Simulation summary

[r²SCAN+rVV10] P6/mmm NdGa2(0001) grown on Fm-3m CoSi2(111): work of separation = 2.73 J m-2, minimum atom–atom distance between film and substrate = 2.80 angstrom, junction contact potential = -1.90 eV